Simulation summary

1. antimony sulfide, 2D form: HSE06+D3(BJ) E<sub>vac</sub> − E<sub>VBM</sub> 5.70 eV
2. InSb<sub>3</sub>Se<sub>3</sub>Te<sub>3</sub> in Pm, no. 6, 2D form, 2 ML: r²SCAN+rVV10 (remark: doubtful) E<sub>vac</sub> − E<sub>VBM</sub> 5.33 eV
3. Y4CdAs4S in R3m, (11-20) surface, 6.8 Å film: LDA E<sub>vac</sub> − E<sub>VBM</sub> 4.13 eV
4. bismuth telluride chloride in P6<sub>3</sub>mc, no. 186, 2D form, 2 ML: r2SCAN (remark: doubtful) E<sub>vac</sub> − E<sub>VBM</sub> 5.19 eV
5. Ca<sub>3</sub>S<sub>2</sub>Se (11-20) surface in P-6m2, no. 187, 10.0 Å thick film: LDA E<sub>vac</sub> − E<sub>VBM</sub> 4.64 eV
6. Ga2O3, (0001) film, about 9 Å thick, with Y for the outermost Ga: HSE06@PBE E<sub>vac</sub> − E<sub>VBM</sub> 3.91 eV
7. ordered Al<sub>0.75</sub>Ga<sub>0.25</sub>Te<sub>0.5</sub>Se<sub>0.25</sub>S<sub>0.25</sub>, 2D form: revPBE+D3 (remark: doubtful) E<sub>vac</sub> − E<sub>VBM</sub> 4.71 eV
8. Bi2O2Se in I4/mmm, (101) surface, 11.0 Å film: PBE0@PBE E<sub>vac</sub> − E<sub>VBM</sub> 5.45 eV; vs lab value: Bi2O2Se (I4/mmm): ionisation energy 5.1 eV (n-type, valence band level)